When a N-on-O substitution next to a Hf-on-Si substitution in alpha-quartz silica (minimum-energy configuration at every charge state) is calculated with hybrid DFT (HSE06) (remark: depends on the cell's size; energies and stresses disagree on it; its two charges lie on unlike sites or axes; not checked against measurements), the rate of change with pressure of ET − EV for the (+2/+1) level is 109 meV/GPa and the pressure coefficient of EC − ε(+2/+1) is -4 meV/GPa.